- Co2NiCu in P4mm, No. 99: r2SCAN states at the Fermi level 0.54 per eV per atom
- ordered La3AsTe1.5S0.5 in C2/m, No. 12: r²SCAN+rVV10 wavelength (dip in reflectance) 700 nm, reflectance (dip in reflectance) 10 %
- Y3MgAg3In2 in Amm2, No. 38: r2SCAN shear modulus 28.4 GPa, Young's modulus 75.4 GPa, Poisson ratio 0.33, density 6.69 g/cm³, hydrostatic bulk modulus 72.1 GPa, universal anisotropy index 2.4
- K3LiMn2Br9 in P-3m1, No. 164: r²SCAN+U+rVV10 mean Bader charge (K) 0.89 e, mean Bader charge (Li) 0.91 e, mean Bader charge (Mn) 1.40 e, mean Bader charge (Br) -0.71 e
- Y9Al3N2 in P-3m1, No. 164: r2SCAN mean Bader basin volume (Y) 18.8 Å³, mean Bader basin volume (Al) 41.4 Å³, mean Bader basin volume (N) 15.3 Å³
- LaCoRuB2 in I-4m2, No. 119: r2SCAN unscreened plasma energy of free electrons 2.80 eV, least unscreened plasma energy over polarisations 2.69 eV, lowest plasmon 13.44 eV, sunlight absorbed by an opaque piece 53 %, daylight through a 10 nm film 28 %, width of hyperbolic range 0.00 eV
- CdSO3-II: r2SCAN mean Bader charge (Cd) 1.44 e, mean Bader charge (S) 2.60 e, mean Bader charge (O) -1.34 e
- Ba2YIn2Bi4 in C2/m: r²SCAN+rVV10 states at the Fermi level 0.31 per eV per atom
- C8H6Br2Cl2CuN4 in P21/c, No. 14: r²SCAN+rVV10 mean Bader charge (Cu) 0.96 e, mean Bader charge (C) 0.60 e, mean Bader charge (N) -1.28 e, mean Bader charge (H) 0.15 e, mean Bader charge (Br) -0.56 e, mean Bader charge (Cl) -0.20 e
- RbBiP2S6 in P21: r²SCAN+rVV10 volume 24.9 Å³/atom
- Ti4Mn3Ru in P4/mmm, No. 123: r2SCAN interband ε2 (3 eV) 22, interband ε2 (5 eV) 12
- ordered PbZr0.2Ti0.8O3 in Cmm2, No. 35: r2SCAN bulk modulus 84 GPa